Formula, Symmetry, Case, Functional, Result
TaNbInC (11-20) surface, #187, film thickness 4.7 Å, DFT-HSE06, calculated energy gap 0.00 eV
Ca5Cu2Cd, #69, "Na substituting for Ca (9-fold site), on 1 of 20 sublattice sites", r2SCAN+SOC, density of states within about 0.4 eV of the Fermi energy 0.635 states/eV per atom